r2SCAN meta-GGA predicts that the mercury cadmium sulfide Hg2CdS3 (Cc) has a r2SCAN λep at a hole doping of 0.1 h⁺/atom of 0.21, a logarithmic average phonon frequency ω_log at 0.1 holes per atom in r2SCAN of 7.1 meV, a r2SCAN-based critical temperature for superconductivity in anisotropic theory under p-type doping of 0.1 holes per atom of 0.0 K and a r2SCAN superconducting transition temperature at a doping of 0.1 holes per atom of 0.0 K. r2SCAN meta-GGA predicts that the (130) Ti3CSe surface (Cmcm) has a work function Φ of 3.62 eV. Measurements on YB4 (phase not stated) find a work function of 3.45 eV (1890 K, effective work function, approximate, thermionic emission). r2SCAN meta-GGA predicts that a (201)-oriented surface of YB4 (yttrium tetraboride) (P4/mbm) has a work function Φ of 3.63 eV. r2SCAN meta-GGA predicts that PrZnGa3 intermetallic (I-4m2) has a formation enthalpy of -0.54 eV per atom. r2SCAN+rVV10 gives n = 3 Ruddlesden–Popper Sr4Ti3O10 a wavenumber of the softest optical phonon of 73 cm^-1 and a highest optical phonon frequency for q → 0 including the nonanalytic term of 764 cm^-1. r2SCAN with independent particles and G0W0's gap gives the zinc tantalum oxide Zn3Ta2O8 (C2/c) (gap: G0W0, wavelength: 589, thickness: 500) a variation of the optical absorption onset with polarisation of 0.15 eV, an absorption coefficient at 589 nm of 0.00 per μm, a theoretical maximum solar cell efficiency for a film 500 nm thick of 0.0 %, an independent-particle electronic dielectric constant of 3.80 and a νd of 41.9. r2SCAN+rVV10 predicts that the zirconium niobium carbide Zr2Nb2C3 (R-3m) has a formation enthalpy of -0.84 eV per atom. r2SCAN meta-GGA predicts that TbAuBi2 (P4/nmm) has a shear modulus μ of 21 GPa and a modulus of elasticity in tension of 57 GPa. r2SCAN meta-GGA gives a (001)-oriented surface of calcium zinc oxide Ca4ZnO5 (I4/m) a specific surface energy of 0.73 J/m^2. r2SCAN, of the electrons alone, at long wavelengths gives GeSi7 (P-43m) a birefringence magnitude of 0.000 and a RI of 3.470. phonons alone in r2SCAN, at 300 K predicts that cubic titanium(IV) carbide has an electron MFP at 300 K from r²SCAN of 23.2 nm. r2SCAN+rVV10 predicts that Tl2O3 (Ia-3) has a shear modulus μ of 34 GPa and a modulus of elasticity in tension of 94 GPa. the Bethe-Salpeter equation (on r2SCAN's bands) gives aragonite-type neodymium borate a BSE binding energy of the lowest singlet exciton of 0.776 eV, an E(S1) − E(T1) of 50.0 meV, an oscillator strength of the first bright exciton along its strongest polarization direction of 1.4 per nm³, a total oscillator strength f_tot of the first bright exciton of 0.45 per nm³, an energy difference ΔE between the first non-dark singlet state and the lowest singlet state of 9 meV and an energy of the first bright exciton relative to the lowest singlet exciton of 9 meV. HSE06+D3 predicts that zinc-blende CdTe (F-43m) has a total magnetic moment per atom of 0.00 μB/atom. r2SCAN meta-GGA predicts that ScNiGa3 intermetallic (Pnma) has a shear modulus μ of 54 GPa and a modulus of elasticity in tension of 139 GPa. r2SCAN meta-GGA predicts that a (01-15)-oriented surface of lanthanum platinum germanide La2Pt3Ge (R-3m) has a work function Φ of 2.76 eV. r2SCAN meta-GGA gives Zn2SnSiP4 (I-4) a formation enthalpy of -0.34 eV per atom. r2SCAN meta-GGA gives the nickel gold antimonide NiAuSb2 (P-3m1) a shear modulus μ of 28 GPa and a modulus of elasticity in tension of 77 GPa. HSE06 hybrid DFT predicts that Cu2S (dicopper sulfide) (P43212) has a total magnetic moment per atom of 0.00 μB/atom. r2SCAN meta-GGA gives the zinc scandium gallium oxide Zn3ScGaO6 (R3m) a κph,a (300 K, r2SCAN BTE) of 23.81 W/m·K, a b-axis κl at T = 300 K obtained by solving the BTE with the r²SCAN functional of 23.81 W/m·K, a lattice thermal conductivity κL in the c direction at 300 K from the phonon BTE with the r2SCAN functional of 10.82 W/m·K, a phonon mean-free-path at a normalised accumulated thermal conductivity of 0.5 at 300 K (Peierls–Boltzmann equation, r²SCAN) of 79.6 nm, a directionally averaged lattice thermal conductivity κl at 300 K for a monoisotopic composition (Peierls–Boltzmann equation, r2SCAN) of 20.34 W/m·K and a Γ_4ph/Γ_total of heat-carrying phonons at 300 K (r2SCAN, BTE) of 7.0 %. r2SCAN meta-GGA gives Fe3Ga4 (C2/m) a smallest unscreened plasma frequency for any polarisation direction of 1.25 eV, an ωp (maximum over directions) of 1.71 eV, a plasma energy along the a direction of 1.49 eV, a plasma frequency for light polarized along b of 1.71 eV, a c-axis plasma energy ħω_p of 1.25 eV and an rms Fermi velocity of 1.79 10⁵ m/s. r2SCAN+rVV10 predicts that Sc4SeS5 (C2/m) has a volume per atom of 21.8 Å³ per atom. r2SCAN meta-GGA predicts that BaTl2 intermetallic (P63/mmc) (treated as non-magnetic) has a calculated band gap Eg of 0.00 eV. DFT-LDA gives a (10-10)-oriented surface of Co2Ga3 intermetallic (P-3m1) (treated as non-magnetic) a specific surface energy of 1.81 J/m^2.